Computed values

| Compound | Space group | Theory | Result |
|---|---|---|---|
| NiRh2Pt | P4/mmm | r2SCAN | formation energy -0.03 eV per atom |
| C₁₆H₁₂BrFO₂S | P-1 | r2SCAN+rVV10 | mean Bader basin volume (C) 10.3 Å³; mean Bader basin volume (H) 6.6 Å³; mean Bader basin volume (O) 16.4 Å³; mean Bader basin volume (S) 15.6 Å³; mean Bader basin volume (Br) 36.6 Å³; mean Bader basin volume (F) 16.5 Å³ |